DFT results

Calculations on CrRh₂Zn (P4/mmm) with r²SCAN yield an optical reflectivity R at 450 nm of 57 %, an optical reflectivity R at 550 nm of 64 %, an optical reflectivity R at 633 nm of 63 % and an optical reflectivity R at 650 nm of 64 %.

With r²SCAN, we obtain for Y₂Ta₂GeSi (P4mm) an optical reflectivity R at 450 nm of 48 %, an optical reflectivity R at 550 nm of 46 %, an optical reflectivity R at 633 nm of 48 % and an optical reflectivity R at 650 nm of 48 %.

Calculations on Ba₂AgIn₂ (C2/m) with r²SCAN yield an optical reflectivity R at 450 nm of 47 %, an optical reflectivity R at 550 nm of 45 %, an optical reflectivity R at 633 nm of 50 % and an optical reflectivity R at 650 nm of 51 %.

With r²SCAN, we obtain for Y₂PdPt₅ (Pbam) an optical reflectivity R at 450 nm of 64 %, an optical reflectivity R at 550 nm of 57 %, an optical reflectivity R at 633 nm of 51 % and an optical reflectivity R at 650 nm of 50 %.

With r²SCAN, we obtain for VMn₃Ru₄ (Pmmm) an optical reflectivity R at 450 nm of 62 %, an optical reflectivity R at 550 nm of 61 %, an optical reflectivity R at 633 nm of 60 % and an optical reflectivity R at 650 nm of 60 %.

With r²SCAN, we obtain for Sr₃YMg₄ (P4/mmm) an optical reflectivity R at 450 nm of 54 %, an optical reflectivity R at 550 nm of 52 %, an optical reflectivity R at 633 nm of 51 % and an optical reflectivity R at 650 nm of 52 %.

Calculations on Ba₂PaZrO₆ (P4/mmm) with r²SCAN yield an optical reflectivity R at 450 nm of 12 %, an optical reflectivity R at 550 nm of 11 %, an optical reflectivity R at 633 nm of 10 % and an optical reflectivity R at 650 nm of 10 %.

With r²SCAN, we obtain for La4MgNi (F-43m) an optical reflectivity R at 450 nm of 57 %, an optical reflectivity R at 550 nm of 65 %, an optical reflectivity R at 633 nm of 69 % and an optical reflectivity R at 650 nm of 69 %.

Calculations on Ag₅In (Amm2) with r²SCAN yield an optical reflectivity R at 450 nm of 79 %, an optical reflectivity R at 550 nm of 82 %, an optical reflectivity R at 633 nm of 83 % and an optical reflectivity R at 650 nm of 84 %.

Calculations on La₄SiSe₂S (P2/m) with r²SCAN+rVV10 yield an optical reflectivity R at 450 nm of 25 %, an optical reflectivity R at 550 nm of 25 %, an optical reflectivity R at 633 nm of 28 % and an optical reflectivity R at 650 nm of 29 %.

With r²SCAN, we obtain for RhPt6Au (P4/mmm) an optical reflectivity R at 450 nm of 69 %, an optical reflectivity R at 550 nm of 73 %, an optical reflectivity R at 633 nm of 75 % and an optical reflectivity R at 650 nm of 75 %.

With r²SCAN, we obtain for CaBe2Ge2-type NdNi₂As₂ an optical reflectivity R at 450 nm of 48 %, an optical reflectivity R at 550 nm of 50 %, an optical reflectivity R at 633 nm of 48 % and an optical reflectivity R at 650 nm of 48 %.